At the harmonic transition-state theory on optB88-vdW//rev-vdW-DF2 level, the reaction Ni(CH2CHCH2)(Cp)* → Ni(cyclo[CCHCHCHCH])(CH2CHCH2)* + H* on Ni-terminated δ-Ni2Si(100) (axes b < a < c) (remark: the same calculation in rev-vdW-DF2 missed its lab check on barriers; close to its periodic image, so may depend on the cell's size; the barrier may be too low, as DFT didn't follow the whole path) shows a decadic logarithm of the forward rate coefficient in s⁻¹ at 200 °C of -1.3, a decadic logarithm of the forward rate coefficient in s⁻¹ at 300 °C of 1.3, a decadic logarithm of the forward rate coefficient in s⁻¹ at 400 °C of 3.1, a log10 of the reverse reaction rate per site in s⁻¹ at unit coverages and 300 °C of 1.4 and a log₁₀ of the surface reaction probability per collision from the gas phase at 300 °C of 0.0. According to DFT-r2SCAN, a defect pair of an oxygen interstitial and an oxygen interstitial in beta-Si3N4 (charge -2, C1 symmetry, atom: the defect's O with the shorter distance to its nearest Si, with 2 Si as neighbours) (remark: the defect has a further local mode, which wasn't calculated) has a ∠(Si–O–Si) of 111 degrees. According to DFT-PBEsol, randomly placed Cu atoms on Al sites in tetragonal intermetallic CuAl2 [I4/mcm] (11.9 per 100 lattice sites, or 18% of the Al sites) (remark: the lattice partly rebuilt itself on relaxing; a cell changed shape, which a film might not allow) has a typical nearest-neighbor distance d(Cu–Cu) of 2.37 angstrom, a typical nearest-neighbor distance from Cu to Al of 2.50 angstrom and a typical nearest-neighbor distance d(Al–Al) of 2.71 angstrom. According to HSE06 on r2SCAN geometries, an O atom (bonded to 2 In and 1 Ga; to 2 In, 1 Ga and 1 Zn without the defect; 3.33 Å from the defect) at an O vacancy holding one H (charge -1; as H on metal; the missing O was bonded to 1 In, 1 Ga and 2 Zn; nearest metals Zn at 1.9 Å, Zn at 1.9 Å, In at 2.5 Å, Ga at 2.9 Å and In at 3.4 Å) in amorphous oxide with a metal composition of In:Ga:Zn = 1:1:2 (remark: such values missed their lab check; a learned potential made the glass; it may ionize in a larger cell; metals trap two of the electrons, and in HSE06 such forms are almost never as stable as charge +1; includes a lasting rearrangement of the glass) has a NQCC C_Q for ¹⁷O of 4.74 MHz. At the detailed balance with unit sticking on RPBE//rev-vdW-DF2 level, NH3 surface species on a RuAl(100) slab with aluminum termination (remark: the same calculation in rev-vdW-DF2 missed its lab check on binding energies) shows a log10(k_d/s⁻¹) for desorption at 200 °C of 10.2, a log10(k_d/s⁻¹) for desorption at 300 °C of 11.0 and a log10(k_d/s⁻¹) for desorption at 400 °C of 11.5. According to DFT-HSE06, a defect pair of phosphorus incorporated on the silicon sublattice and nitrogen incorporated on the oxygen sublattice in alpha-quartz SiO2 (charge -1, spin 1/2, about C1 symmetry, nucleus: Si with 4 O at 1.60 to 1.62 Å, 2.99 Å from the atom with the most spin) (remark: this charge is never the stable one; the isotropic part lacks core polarization) has a ²⁹Si isotropic hyperfine coupling constant of 9.72 MHz and an axial component b of the ²⁹Si hyperfine tensor (A∥ = a + 2b) of 0.52 MHz. According to DFT-PBEsol, Bi at the coincidence interface of Cu(111) with Ta-terminated WC-type TaN(0001) (one solute atom per 0.66 nm², matched at 4:3 surface cells, rotated by 30°, TaN strained by -0.6% and -0.6%) (remark: not checked against measurements; an idealized interface, with no sites tried inside the TaN) has an E_seg,min (from a bulk Cu substitutional site, negative if bound) of -0.09 eV. According to r2SCAN+rVV10//rev-vdW-DF2, In2I6 (solid) (molecular crystal, space group P21/c, 2 formula units per primitive cell, hypothetical packing copied from the Ga analogue) (remark: the same calculation in rev-vdW-DF2 missed its lab check on differences between like compounds; melting and decomposition are ignored; the real compound may be bridged, and far less volatile) has a log₁₀[p_vap(25 °C)/Pa] of -4.5, a log₁₀[p_vap(150 °C)/Pa] of 1.6, a log₁₀[p_vap(200 °C)/Pa] of 3.1, a log₁₀[p_vap(250 °C)/Pa] of 4.4 and a solid–vapour equilibrium temperature at 1 Torr of 439 K.